First-principles data

- monoclinic CsH3Cd2S2O10 in #12: r²SCAN volume 13 A^3/atom
- tetragonal W8Pt in #139: r²SCAN volume 16 A^3/atom